DFT results

| formula | symmetry | case | method | remark | result | measured |
|---|---|---|---|---|---|---|
| Ba2B2O5 (barium pyroborate) | P-1 | T = 300 K | r2SCAN | - | lattice thermal conductivity κL in the a direction 1.8 W m⁻¹ K⁻¹; κL,b 1.1 W m⁻¹ K⁻¹; c-axis lattice thermal conductivity 1.3 W m⁻¹ K⁻¹ | - |
| ilmenite-type MnO3Zn | - | T = 600 K | r²SCAN+U | - | lattice contribution to the thermal conductivity 5.0 W m⁻¹ K⁻¹; monoisotopic lattice thermal conductivity 5.0 W m⁻¹ K⁻¹; lattice thermal conductivity including grain-boundary scattering (100 nm grains) 3.7 W m⁻¹ K⁻¹; thermal diffusivity due to phonons 1.3 mm²/s; isochoric heat capacity per unit volume 3.90 MJ/(m³ K); specific-heat-weighted anharmonic phonon linewidth in percent of frequency 3.1 | - |
| R-manganese(IV) oxide | - | T = 300 K | r²SCAN+U | - | lattice thermal conductivity κL in the a direction 44 W m⁻¹ K⁻¹; κL,b 110 W m⁻¹ K⁻¹; c-axis lattice thermal conductivity 39 W m⁻¹ K⁻¹ | MnO2 (α, I4/m): thermal conductivity = 0.65 W/(m K) (300 K, n-type, hydrothermally synthesized sample) |
| Cu2F5Ni | Cmcm | T = 300 K | r²SCAN+U | metallic, and in good metals electrons carry most of the heat; the lattice part leaves out scattering by electrons, so may be too high | lattice contribution to the thermal conductivity 2.4 W m⁻¹ K⁻¹; monoisotopic lattice thermal conductivity 2.4 W m⁻¹ K⁻¹; lattice thermal conductivity including grain-boundary scattering (100 nm grains) 2.0 W m⁻¹ K⁻¹; thermal diffusivity due to phonons 0.83 mm²/s; isochoric heat capacity per unit volume 2.86 MJ/(m³ K); specific-heat-weighted anharmonic phonon linewidth in percent of frequency 6.5 | - |